Calculated properties

Calculations on a defect pair of Zn at the Al position and Li at the Al position in wurtzite AlN (space group #186) (charge 0, spin 3/2, about Cs symmetry, nucleus: N with 3 Al at 1.86 to 1.87 Å and 1 Li at 2.02 Å, 3.29 Å from the atom with the most spin) with HSE06 yield an integrated p spin density inside the atomic PAW sphere of 0.129 electrons.